{"compound": "CoSi2", "system": "B step (close-packed, with a triangular microfacet) on the (111) surface, fluorite structure, unreconstructed, terrace ending in a whole Si-Co-Si layer, one layer high, from the vicinal (331) surface with terraces 7.6 Å wide, lowest-energy edge termination in PBEsol at midway chemical potentials, whose least coordinated atom is Co with 6 neighbours, stoichiometric", "method": "r²SCAN+rVV10 on rescaled PBEsol geometries", "remark": "this method missed its lab check", "step formation energy E_step per unit cell along the step [meV]": 655, "step line energy [meV/Å]": 174.6}